Calculated properties

monoclinic SnSbSeSF (C2/m, no. 12)
functional: HSE06+D3
V/N: 22.1 Å³ per atom

monoclinic CaLa₂C₆ (P2₁/c, no. 14), temperature: 900, bands: hse06, carriers: electrons, doping: 19
functional: strained cells' stresses (r2SCAN)
input longitudinal modulus for the AMSET calculation: 138 GPa

Be3P2 (Cmmm)
functional: r2SCANh
magnetic moment per atom: 0.00 μ_B/atom

orthorhombic ScNiAl₂ (Cmcm, no. 63)
functional: r2SCAN meta-GGA
magnetic moment per atom: 0.00 μ_B/atom

K6Mg3As4S12 (I-43d)
functional: HSE06 hybrid DFT
computed Eg (direct): 3.21 eV
ρ: 2.35 g/cm^3
E_hull (compound itself excluded from the hull): 131 meV per atom

monoclinic LuS₂ (C2/m, no. 12)
functional: vdW-DF3-opt2
V/N: 22.9 Å³ per atom

Rb4Au3Br (P4/mmm)
functional: G0W0@r2SCAN, before the exciton
one-shot GW bandgap before subtracting the exciton binding energy: 2.14 eV

rhombohedral TlYS₂ (R3̄m, no. 166)
functional: HSE06 hybrid DFT
computed Eg (direct): 3.26 eV
computed band gap in the presence of spin-orbit coupling: 1.92 eV